Q: What does HSE06 give for Cr on the In site (CrIn) in zincblende indium monoarsenide (charge state +1, 2 unpaired electrons)?
A: The distance between Cr and its 4 nearest As neighbours is 2.49 Å and the Cr–As bond-stretching force constant (4 nearest As neighbours) is 4.6 eV/Å².